ordered LuAl0.5Ga0.5B4 (#38), neutral antisite Ga on the B sublattice (Ga_B) (site 2 of 5), 24-atom cell, from the pure elements
functional: r²SCAN+SOC
remark: doubtful: it includes the strain energy of another functional's geometry
energy of formation: 3.93 eV

MoGeSi (#63)
functional: SevenNet-0 (machine-learned potential)
remark: without LO-TO splitting
ω_max(Γ): 330 1/cm

ordered In0.625Ga0.375Te0.25Se0.25S0.5 (#156)
functional: r²SCAN+D3(BJ)-ATM
ΔHf: -0.61 eV/atom

LaNiSi (#109), neutral Si-site vacancy (V_Si), 30-atom cell, from the pure elements
functional: LDA
energy of formation: 2.61 eV

gallium antimonide (#156), neutral Ga-site vacancy (V_Ga), 36-atom cell, Ga-rich
functional: SCAN
remark: doubtful: it includes the strain energy of another functional's geometry
energy of formation: 2.37 eV

PtNiCu6 (#123), Fe atom occupying a Pt lattice site (Fe_Pt), 1 in 4
functional: PBEsol
density of electronic states g(E) within roughly 0.4 eV on either side of the Fermi level: 0.621 states/eV per atom
spin polarisation near the Fermi level: -20.89 %
cell spin magnetic moment: 3.287 Bohr magnetons
largest atomic spin magnetic moment: 2.829 Bohr magnetons

ZrSiO4 (F-43m), (110) surface, 11.7 Å film
functional: PW91
valence band maximum below the vacuum level: 5.41 eV

NiFe (#12), (001) face, 4.3 Å film
functional: PBEsol
net magnetic moment μ: 1.79 Bohr magnetons per atom

SnSSe (#164), Ta atom occupying a Sn lattice site (Ta_Sn), 12.5% Ta
functional: LDA
remark: doubtful
cell spin magnetic moment: 0.001 Bohr magnetons
largest atomic spin magnetic moment: 0.000 Bohr magnetons

NbW (#65), (010) face, 20.5 Å film
functional: PBEsol+SOC
density of electronic states g(E) within roughly 0.2 eV on either side of the Fermi level: 0.735 states/eV per atom

B2 AlCo (#221)
functional: PBEsol
density of electronic states g(E) within roughly 0.4 eV on either side of the Fermi level: 0.501 states/eV per atom
polycrystalline shear modulus in the Voigt-Reuss-Hill approximation: 117.8 GPa
E_Hill: 294.2 GPa
ν (Hill average): 0.249
polycrystalline P-wave velocity: 7.481 km s⁻¹
aggregate shear-wave velocity VS: 4.326 km s⁻¹
observed: Young's modulus = 294 GPa (B2)

ThGeSe (#139), neutral O interstitial defect (O_i), 30-atom cell, from the pure elements
functional: r2SCAN
remark: doubtful: the cells may differ in a second way, such as a distortion that only some of them made, so their differences needn't come from the stated change
energy of formation: -3.20 eV

Ni3Zn2Al (P4/mmm)
functional: PBE
bulk modulus K: 151 GPa

ordered Sn0.5Si0.5O2 (#65), neutral antisite Sn on the Si sublattice (Sn_Si), under +0.8% of biaxial strain in the (001) plane ({001} on the underlying tetragonal axes), 24-atom cell, from the pure elements
functional: MACE-MPA-0+D3(BJ) (machine-learned potential)
energy of formation: 3.15 eV

RuRh (#166), neutral Ru-site vacancy (V_Ru), 32-atom cell
functional: TPSS
density of electronic states g(E) within roughly 0.4 eV on either side of the Fermi level: 1.187 states/eV per atom

BiSbSe2Te (#160), 2D form, 1 layer
functional: r²SCAN+D3(BJ)
ΔHf: -0.20 eV/atom

fcc aluminum, neutral O interstitial defect (O_i), 27-atom cell, from the pure elements
functional: PBEsol
energy of formation: -3.63 eV

ScTaB2 (#31)
functional: PBEsol
calculated Eg: 0.00 eV

3R-MoSSe (#160), 2D form, 3 layers
functional: PBE+D3(BJ)
average nearest-neighbor distance: 2.446 Å
thickness excluding van der Waals radii: 15.67 Å
mean spacing of neighbouring layers: 6.215 Å

Ge3Si3N8 (P-6), neutral Si vacancy, 42-atom cell, from the pure elements
functional: MACE-MPA-0+D3(BJ) (machine-learned potential)
energy of formation: 11.46 eV

Sr2VO4, (001) film, about 13 Å thick, with Ca for the outermost Sr
functional: LDA
density of electronic states g(E) within roughly 0.2 eV on either side of the Fermi level: 0.402 states/eV per atom
spin polarisation near the Fermi level: 80.86 %
largest atomic spin magnetic moment: 0.579 Bohr magnetons

CoPdGeSi (#4), (001) face, 4.7 Å film
functional: PBEsol
surface energy σ: 1.28 J m-2

InGaAlP3 (P3m1), (11-20) surface, 4.0 Å film
functional: HSE06@PBE
valence band maximum below the vacuum level: 6.14 eV

A-type lanthanum oxide, (0001) face, 6.0 Å film
functional: HSE06@PBE
CBM depth below vacuum: 1.31 eV
observed: La2O3 (P-3m1): electron affinity = 1.9 eV

C15 NbCr2 (Fd-3m), Mo substituting for Cr, 1 in 16
functional: PBEsol
energy of substitution: 0.36 eV

TaWMo (#42), (110) face, 6.6 Å film
functional: PBE
density of electronic states g(E) within roughly 0.2 eV on either side of the Fermi level: 1.128 states/eV per atom

Al2GaSe2S, 2D form
functional: PBE
CBM depth below vacuum: 3.81 eV

ordered Hf0.5Ti0.5O2 (#7), neutral O-site vacancy (V_O) (site 2 of 4), 24-atom cell
functional: PBEsol
calculated largest gap near EF: 2.562 eV
calculated energy gap between occupied and unoccupied states: 0.349 eV
observed: Hf0.5Ti0.5O2 (orthorhombic, Pbcn): optical gap = 3.42 eV (film, annealed, indirect allowed transition, XPS Hf:Ti 0.38:0.62, optical absorption)

gamma-TiCu, (100) face, 4.6 Å film
functional: EAM (force field)
surface energy σ: 1.70 J m-2

ordered Sn0.2Ge0.8 (#12), neutral H interstitial defect (H_i), 30-atom cell, Ge-rich
functional: r2SCAN
energy of formation: 1.55 eV

Al3P2As (P3m1), (11-20) surface, 3.9 Å film
functional: HSE06
valence band maximum below the vacuum level: 6.38 eV

MgZrSb2 (#166), (11-20) face, 4.0 Å film
functional: PET-MAD-S 1.6 (machine-learned potential)
surface energy σ: 0.64 J m-2